PET-OMat-S (machine-learned potential) predicts that magnesium zinc oxide (MgZnO$_2$) [P4/nmm] (4 + 4 superlattice) has an average lattice thermal conductivity at 300 K of 6.727 W/mK, a 300 K lattice thermal conductivity (LTC) transverse to the c axis of 6.682 W/mK, a c-axis component of the lattice thermal conductivity tensor at 300 K of 6.817 W/mK and a directionally averaged lattice thermal conductivity at 300 K without isotope scattering of 6.819 W/mK.
N12 gives YCuOSe [P4/nmm] (at 2.5 GPa) (remark: without LO-TO splitting) a highest-frequency Γ mode without LO–TO splitting of 537 cm-1.
r²SCAN gives lithium copper indium telluride (LiCuIn$_2$Te$_4$) [I$\bar{4}$2m] a computed E$_g$ of 0.67 eV.
PBEsol predicts that Pd$_3$TeS$_3$Se$_2$ [Cm] (remark: doubtful: the average over energy may be far from the value at the Fermi level itself, and can even change the other way) has an average DOS within approximately ±0.2 eV of the Fermi level of 0.407 states/eV per atom.
r²SCAN gives Y4Al3N7 [R3m] a harmonic average of the effective mass of holes over crystal directions of 0.476 m_0, a VRH shear modulus G of 95.97 GPa, a Young's modulus (Voigt–Reuss–Hill average) of 247.1 GPa, an elastic stiffness constant C$_{11}$ of 327.4 GPa and an elastic stiffness constant C$_{12}$ of 147.0 GPa.
HSE06 gives beryllium silver gallium selenide (Be$_2$AgGaSe$_4$) [I$\bar{4}$2m] a computed lowest direct bandgap of 2.653 eV.
PBE0+SOC gives Be$_2$Zn$_3$S$_2$Te$_3$ [R3m] a computed lowest direct bandgap of 1.925 eV.
PET-MAD-S 1.6 (machine-learned potential) gives LaBN2 [R-3m] a lowest optical-branch frequency at the BZ center (negative for an imaginary mode) of 207.1 cm-1, an average lattice thermal conductivity at 300 K of 17.20 W/mK, a 300 K lattice thermal conductivity (LTC) transverse to the c axis of 17.30 W/mK, a c-axis component of the lattice thermal conductivity tensor at 300 K of 16.99 W/mK and a directionally averaged lattice thermal conductivity at 300 K without isotope scattering of 17.27 W/mK.
r²SCAN predicts that intermetallic ZrPd$_2$Ga [P6$_3$/mmc] has an average DOS within approximately ±0.2 eV of the Fermi level of 0.575 states/eV per atom.
PBEsol gives intermetallic Ag$_2$PdPt$_5$ [Amm2] a formation energy from the elements of 0.05 eV atom⁻¹.
HSE06 gives Mg2CdO3 [Cmcm] a computed lowest direct bandgap of 4.062 eV.
r²SCAN gives BaCaW2S8 [I-4] (remark: doubtful: the cell and its end members may not have kept one structure) an alloy formation enthalpy from the I41/a parent compounds BaWS$_4$ and CaWS$_4$ of 13.66 meV/atom.
AM05 gives AlB2-type ZrB$_2$ an average DOS within approximately ±0.2 eV of the Fermi level of 0.102 states/eV per atom.
HSE06+D3(BJ) gives ZrPtS$_3$Te [P3m1] an atomic volume of 21.3 A^3/atom.
r²SCAN gives intermetallic Rh$_2$NiIn$_4$ [I4/mmm] a phonon-limited basal-plane resistivity at 300 K of 15.71 uOhm cm, a 300 K lattice-scattering resistivity along c of 24.00 uOhm cm, an electron-phonon coupling constant λ of 0.408 and a conduction-electron mean free path at 300 K of 7.708 nm.
r²SCAN gives HgZnSi$_2$Bi$_4$ [I$\bar{4}$] a lowest optical-branch frequency at the BZ center (negative for an imaginary mode) of 14.90 cm-1.